rh-indium(III) oxide; SCAN; computed widest band gap in the vicinity of the Fermi level 1.678 eV; computed energy gap between occupied and unoccupied states 1.678 eV; vs lab value: band gap 3.0 eV (corundum type, approximate)
MnP-type platinum monogermanide in #62, (0 0 1) face, t_film = 9.1 Å; AM05; electronic density of states near the Fermi level (within about 0.2 eV) 0.441 states/eV per atom
Al₅Ni in #10, (0 0 1) face, t_film = 12.9 Å; r2SCAN+rVV10 (remark: doubtful: it includes the strain energy of another functional's geometry); specific surface energy 1.07 J/m2
LiInTe2 in P3m1, (11-20) surface, 6.8 Å film; HSE06+D3(BJ); computed minimum direct energy gap 2.093 eV; vs lab value: bulk LiInTe2 (chalcopyrite, I-42d): band gap 1.46 eV
AgAu in #166; PBEsol; electronic density of states near the Fermi level (within about 0.2 eV) 0.293 states/eV per atom; avg. Fermi velocity vF 13.06 10⁵ m/s
GeSb₂Se₄, sheet; rev-vdW-DF2; unit-cell parameter a 3.988 angstrom; distance between the outermost atomic planes 10.52 angstrom
BaPtAs in P213, (001) surface, 13.4 Å film; BLYP; electronic density of states near the Fermi level (within about 0.2 eV) 0.396 states/eV per atom
InAlSbBi in #160, (112̄0) face, t_film = 4.6 Å; PBE; E_vac − E_CBM 3.73 eV
MgCdZnO3 in P3m1, (11-20) surface, 9.4 Å film; LDA; E_vac − E_CBM 4.76 eV
CuCdGeO₄ in #26; PBEsol; maximum site-projected spin moment 0.572 μB
hexagonal lithium phosphide in #194, phosphorus-site sulfur (SP), site fraction 1/6; r²SCAN (remark: doubtful); substitutional energy -0.39 eV
PdPtSi₂ in #26, (0 1 0) face, t_film = 6.1 Å; PBE; electronic density of states near the Fermi level (within about 0.2 eV) 0.475 states/eV per atom
ordered W₀.₂₅Mo₀.₇₅ in #166, (0001) face, t_film = 4.5 Å; PBE; work function φ 3.91 eV
AlGa₂As₃ in #44, arsenic-site tin (SnAs) (next to 1 Al and 3 Ga), +0.75% (001) epitaxial strain, dopant fraction 1/15; LDA; computed widest band gap in the vicinity of the Fermi level 0.518 eV; computed energy gap between occupied and unoccupied states 0.000 eV
NiCo₂Si₆ in #164, (112̄0) face, t_film = 3.8 Å; r²SCAN; computed band gap 0.00 eV
ordered Hf₀.₅Zr₀.₅N in #59, (1 0 0) face, t_film = 9.4 Å; PBEsol; work function φ 3.88 eV